According to DFT (r2SCAN), the calcium tin oxide CaSnO₃ (space group Cmcm) has a formation energy from the elements of -2.47 eV per atom. At the r2SCAN+rVV10 level, Sn₂Sb₂Te₅ (space group P3̄m1) shows a formation energy from the elements of -0.20 eV per atom. According to DFT (r2SCAN), the silver zinc vanadium oxide AgZnVO₄ (space group I4̄) has a formation energy from the elements of -1.79 eV per atom. At the r2SCAN+U level, CaCo3V4O12 (space group P1) shows a formation energy from the elements of -2.21 eV per atom. At the r2SCAN+rVV10 level, Ca₅Te₄S (space group Immm) shows a formation energy from the elements of -2.00 eV per atom. At the DFT (r2SCAN) level, NdSF (space group P4/nmm) shows a formation energy from the elements of -3.36 eV per atom. At the DFT (r2SCAN) level, SrSF (space group Cmce) shows a formation energy from the elements of -2.93 eV per atom. According to DFT (r2SCAN), the barium palladium sulfide BaPd₂S₄ (space group P2₁/m) has a formation energy from the elements of -1.01 eV per atom. According to r2SCAN+rVV10, ThTe (space group Pm-3m) has a formation energy from the elements of -1.28 eV per atom. According to r2SCAN+U, cubic double perovskite Sr₂CrNbO₆ has a formation energy from the elements of -3.13 eV per atom. According to r2SCAN+rVV10, InTeSe (space group P2₁/c) has a formation energy from the elements of -0.39 eV per atom. According to r2SCAN+U, the lanthanum cobalt aluminum oxide La₂CoAlO₆ (space group R3̄) has a formation energy from the elements of -3.13 eV per atom. At the DFT (r2SCAN) level, AgPN₂ (space group I4̄2d) shows a formation energy from the elements of -0.17 eV per atom. According to r2SCAN+rVV10, CdInSbS (space group R3m) has a formation energy from the elements of -0.42 eV per atom. At the DFT (r2SCAN) level, KSb(PO4)2 (space group R-3) shows a formation energy from the elements of -2.17 eV per atom. At the DFT (r2SCAN) level, the yttrium iridium oxide Y₃IrO₆ (space group R3̄) shows a formation energy from the elements of -3.05 eV per atom. At the r2SCAN+U level, monoclinic Na₃VF₆ shows a formation energy from the elements of -3.13 eV per atom. At the DFT (r2SCAN) level, Mg2SbO2(AsO4) (space group Cmcm) shows a formation energy from the elements of -2.09 eV per atom. According to r2SCAN+rVV10, As2Te3O11 (space group P-1) has a formation energy from the elements of -1.20 eV per atom. According to r2SCAN+U, the iron gallium ruthenium oxide FeGaRuO₆ (space group P3̄1c) has a formation energy from the elements of -1.43 eV per atom. At the DFT (r2SCAN) level, the yttrium rhodium carbide Y₈Rh₅C₁₂ (space group C2/m) shows a formation energy from the elements of -0.51 eV per atom. According to r2SCAN+rVV10, Bi2Te3 (space group P-3m1) has a formation energy from the elements of -0.27 eV per atom. Experiment gives Bi2Te3 (rhombohedral, R-3m) a formation enthalpy of -18.7 kcal/mol, or -0.162 eV/atom (298 K). At the r2SCAN+U level, La3MoO7 (space group Pmn21) shows a formation energy from the elements of -3.31 eV per atom. According to DFT (r2SCAN), Ag₂CuAsO₄ (space group P1) has a formation energy from the elements of -0.77 eV per atom. At the DFT (r2SCAN) level, BaCu(SeO3)2 (space group C2/c) shows a formation energy from the elements of -1.44 eV per atom. According to DFT (r2SCAN), the copper zinc chromium sulfide CuZnCr₄S₈ (space group F4̄3m) has a formation energy from the elements of -0.97 eV per atom. According to DFT (r2SCAN), HfGeF₆ (space group Fm3̄m) has a formation energy from the elements of -3.25 eV per atom. At the DFT (r2SCAN) level, Sr₂InSbO₆ (space group P2₁/c) shows a formation energy from the elements of -2.42 eV per atom. At the r2SCAN+rVV10 level, the zirconium selenide ZrSe₂ (space group P6₃mc) shows a formation energy from the elements of -1.56 eV per atom. According to DFT (r2SCAN), Y₃O₄Br (space group Cmcm) has a formation energy from the elements of -3.63 eV per atom. At the r2SCAN+rVV10 level, 1T-NiTe₂ (space group P3̄m1) shows a formation energy from the elements of -0.24 eV per atom. In experiments on NiTe2 (P-3m1), the formation enthalpy is -21 kcal/mol (298 K). According to DFT (r2SCAN), the palladium selenide Pd₅Se₈ (space group F4̄3m) has a formation energy from the elements of -0.30 eV per atom.